Simulation summary

| Compound | Symmetry | Case | Functional | Remark | E_surf [J/m^2] |
|---|---|---|---|---|---|
| (0 1 0) orthorhombic CdTa2O6 surface | Pnma | - | r2SCAN meta-GGA | - | 1.2 |
| L12 AgAu3 | Pm-3m | (110) surface | r2SCAN meta-GGA | - | 1.0 |
| (2 0 -1) monoclinic PtZn4 surface | Cm | - | r2SCAN meta-GGA | - | 1.3 |
| (1 1 0) cubic CdCr2Te4 surface | Fd-3m | - | r2SCAN meta-GGA | may be polar | 0.5 |
| (2 1 0) rock-salt GeS surface | Fm-3m | - | r2SCAN meta-GGA | perhaps lowered by a distortion | 0.1 |
| (0 2 1) orthorhombic SmHfZr4GeNbO16 surface | P2221 | - | r2SCAN meta-GGA | - | 1.4 |
| Rb2MoO4 | C2/m | (001) surface, another cut | r2SCAN meta-GGA | - | 0.3 |
| (3 3 1) cubic LiPtAl2 surface | Fm-3m | - | DFT (PBEsol) | - | 1.4 |
| ZnGaNOF6 | Pnma | (011) surface | r2SCAN+rVV10 | perhaps lowered by a distortion | 0.5 |
| (0 0 1) tetragonal GeF4 surface | I4/mmm | - | r2SCAN+rVV10 | - | 0.2 |
| (10-17) rhombohedral Y2ThGe4Si8O4 surface | R-3m | - | r2SCAN meta-GGA | - | 1.2 |
| (0001) trigonal Mg3P2 surface | P-3m1 | - | r2SCAN meta-GGA | - | 0.8 |
| Zn2BeSe3 | Imm2 | (312) surface | r2SCAN+rVV10 | - | 0.6 |
| (1 1 0) cubic SrHg3Ti4O12 surface | Im-3 | - | r2SCAN meta-GGA | - | 1.0 |
| (1 0 5) tetragonal Sr3LaO4 surface | I4/mmm | - | r2SCAN meta-GGA | - | 0.7 |
| (10-11) trigonal Ge2Si2IBr surface | P3m1 | - | r2SCAN+rVV10 | may be polar | 0.7 |